SrO3 in #41, +4.5% shear strain between [100] and [010] by M11 => calculated E_gap 10.19 eV
NS in #14, at 3 GPa by DFT-r2SCAN (remark: doubtful: a label or description may not fit the structure that was computed) => calculated E_gap 2.13 eV
NaGeAs in #160, on the lattice of NaGeP by DFT-HSE06 => calculated E_gap 1.08 eV
HfZrCSi in #31 by DFT-r2SCAN => calculated E_gap 0.00 eV
Ti4Zr in #87 by BEEF-vdW => calculated E_gap 0.00 eV
Zn3HgS3Se in #6 by vdW-DF3-opt2 => calculated E_gap 0.45 eV
C54 TiSi2 in Fddd, +1.6% biaxial strain in the (100) plane by DFT-HSE06 => calculated E_gap 0.00 eV; vs experiment: unstrained TiSi2 (face-centred orthorhombic, Fddd): band gap = 0 eV (a metal, no gap)
ZrPdAl in #194, on the lattice of ZrNiAl by WC => calculated E_gap 0.00 eV
K3Ag2AuCl6 in C2/m by DFT-HSE06 => calculated E_gap 4.81 eV
AuBiW2O8 in P-1 by HSEsol => calculated E_gap 2.97 eV
Cs2TlVSe4 in #121, at 2 GPa by DFT-r2SCAN => calculated E_gap 1.66 eV
BaMg8As6 in #148 by DFT (LDA) => calculated E_gap 1.00 eV
HfZrMoN3 in P-6m2 by r²SCAN+SOC => calculated E_gap 0.00 eV
MnCo7 in #225 by TM => calculated E_gap 0.00 eV
Y3Al in #221 by AM05 => calculated E_gap 0.00 eV
CdZn3S3Te in #8, +3% uniaxial strain along [100], other dimensions held by mBJ => calculated E_gap 1.40 eV
Ta3Nb3Ir2 in #25 by DFT-HSE06 => calculated E_gap 0.00 eV
Ca2CN2F2 in #164 by B1WC => calculated E_gap 5.40 eV
BN in #42 by vdW-DF-cx => calculated E_gap 3.41 eV; vs experiment: BN (phase not stated): band gap = 6.0 eV
Ca2GeSiN4 in #82 by BLYP+D3(BJ) => calculated E_gap 4.02 eV
CrMn2Ru in #225, on the lattice of CrMn2Ni by r²SCAN+rVV10 => calculated E_gap 0.00 eV
La2S2Se in #71 by HSEsol => calculated E_gap 2.93 eV
rutile HfO2 in #136, +2% biaxial strain in the (001) plane by HSEsol => calculated E_gap 5.34 eV; vs experiment: unstrained HfO2 (phase not stated): band gap = 6.0 eV
Mo2IrNi in #123 by DFT-HSE06 => calculated E_gap 0.00 eV